Q: What does r2SCAN+rVV10 with HSE06 band edges give for interstitial As in BiSbTe3 [P2/m] (an ordered alloy, in the growth that favours it most, with chemical potentials relative to the elements of 0 eV for As) (remark: an unsure finite-size correction; a lower state may be missing; not checked against measurements)?
A: The defect formation energy at mid-gap is 1.80 eV.

Q: What does r2SCAN give for an O atom (bonded to 2 In and 1 Ga; 2.87 Å from the defect) at an O vacancy with one H 4.3 Å away (charge -1; as H on metal; the missing O was bonded to 1 In and 2 Ga; the metals nearest to the vacant site are Ga at 1.6 Å, Ga at 1.7 Å, In at 1.8 Å, Ga at 2.7 Å and Ga at 4.2 Å) in amorphous indium-gallium oxide (1:1 In:Ga) (remark: such values missed their lab check; a learned potential made the glass; metals trap two of the electrons, and in HSE06 such forms are almost never as stable as charge +1)?
A: The ¹⁷O NMR quadrupolar coupling parameter C_Q is 4.29 MHz and the quadrupolar asymmetry is 0.65.

Q: What does DD-RSH-CAM give for N on As's site in Al8SbAs7 [F-43m] (an ordered alloy, on the 24g site with 4 Al neighbours at a mean 2.47 Å)?
A: The distance between N and its nearest neighbor Al in the 0 charge state is 2.01 Å and the distance of the N atom from the lattice site, charge 0 is 0.01 Å.

Q: What does r2SCAN with semicore states give for a Ga atom (bonded to 4 O at 1.82 to 1.90 Å) (the higher in coupling of 2 such) in amorphous In-Ga oxide (In:Ga = 1:5) (defect-free, quenched sample 7) (remark: such values missed their lab check; a learned potential made the glass)?
A: The ⁷¹Ga C_Q is 25.0 MHz.